Calculated properties

| Crystal | Symmetry | System | Method | Remark | Result |
|---|---|---|---|---|---|
| NbN | P-6m2 | Rh in solid solution, rich limits set by the pure elements or spontaneous vacancies, ignoring other compounds | optB86b-vdW on r2SCAN geometries | the same calculation in r2SCAN missed its lab check; this route is in doubt | activation energy for N-vacancy-mediated diffusion at equilibrium under Nb-rich conditions, referenced to the most stable site 6.72 eV; activation energy for N-vacancy-mediated diffusion at equilibrium under N-rich conditions, referenced to the most stable site 14.73 eV |
| PtSSe (Se-Pt-S upward) on HfS2, AbC AcB stacked heterobilayer | - | sites lettered from the bottom, anions in capitals, strained to a common lattice | rev-vdW-DF2 | not checked against measurements; sensitive to the choice of valence shells | interlayer distance between facing atomic planes 3.034 Å |
| Ru substituting for Si at the coherent interface of C54 TiSi2(001) with O-terminated α-quartz SiO2(0001) | - | one solute atom per 0.59 nm², matched at 1:1 surface cells, rotated by 0.1°, SiO2 strained by -2.9% and -3.4%, with a the shortest axis and c the longest | r²SCAN | this method missed its lab check; an idealized interface, with no sites tried inside the SiO2; may depend strongly on the coverage; the host has moments that may be an artifact; the conductor would break within itself first; the fracture surfaces are metastable; the bare oxygen-rich face may have a lower form | Rice-Wang embrittlement energy per solute atom, signed negative for embrittlers and positive for cohesion enhancers, solute ending up on the TiSi2 fracture surface -0.25 eV; shift in the work of separation per unit interface area due to segregation, for cleavage leaving the solute on TiSi2 -0.07 J m-2 |
| gas-phase dissociative ionization e⁻ + SeCl(OtBu) → SeCl⁺ + OtBu + 2 e⁻ | - | - | ωB97M-V//ωB97X-D3(BJ) | not checked against measurements | thermochemical threshold at 0 K 11.69 eV |
| Sn at the (11-23)[1-100] symmetric tilt grain boundary in hcp Ru | - | substituting for Ru, 1.21 solute atoms per nm² | PBEsol + Landauer transport | the same calculation in r2SCAN missed its lab check on pure metals' clean boundaries; may not be converged | solute-induced increase in specific grain boundary resistance 0.003 fΩ m²; resistance-area product 0.650 fΩ m²; electron reflection coefficient R (mean) 52.9 %; ballistic Landauer conductance per unit area 0.8138 ×10¹⁵ S/m² |
| amorphous In-Zn oxide (In:Zn = 5:1) | - | O atom (bonded to 4 In; 3.64 Å from the defect) at interstitial H (charge -1; as a hydroxyl; nearest metals In at 2.6 Å, In at 3.0 Å, In at 3.0 Å, In at 3.3 Å and In at 3.3 Å) | r²SCAN | such values missed their lab check; a learned potential made the glass; the structure isn't a minimum in HSE06; it may ionize in a larger cell; metals trap two of the electrons, and in HSE06 such forms are almost never as stable as charge +1; includes a lasting rearrangement of the glass | electric quadrupole coupling constant C_Q of the O-17 nucleus 1.15 MHz; EFG tensor asymmetry 0.36 |
| threefold-coordinated Ga atom with one dangling bond and three N neighbours, near the interface between Si3N4 and the polar faces of Al0.25Ga0.75N | - | 0.6 Å into the Al0.25Ga0.75N from interface 1, the metal face, (0001), of Al0.25Ga0.75N against Si3N4, total charge 0, reaction: Ga-H → bare Ga + H on a nearby anion | r²SCAN | one path at one site in one model; a route with other bond changes is lower; the products have a lower arrangement; not checked against measurements | barrier height for the reverse reaction 0.83 eV |
| amorphous oxide with a metal composition of In:Ga:Zn = 5:1:6 | - | O atom (bonded to 1 In and 3 Zn; 2.88 Å from the defect) at an O vacancy (charge +2; the missing O was bonded to 2 In and 2 Zn; nearest metals Zn at 2.1 Å, In at 2.2 Å, In at 2.6 Å, Zn at 2.8 Å and Zn at 3.1 Å) | LAK on r2SCAN geometries | such values missed their lab check; a learned potential made the glass | electric quadrupole coupling constant C_Q of the O-17 nucleus 3.10 MHz |